crystal  theory  remark  result
glassy Hf0.53Sc0.47OxNy (N/(N+O) = 0.13)  r2SCAN with HSE06's shift  a learned potential made the glass  calculated Tauc optical gap 4.08 eV; refractive index at a wavelength of 633 nm 2.195
glassy Al2O3-doped SiO2 (22.7 mol% Al2O3)  r2SCAN+rVV10  a learned potential made the glass  density ρ 2.356 g/cm3; E-modulus 79.9 GPa; average cation coordination number 4.08; mean bond length 1.681 Å; formation energy -3.00 eV/atom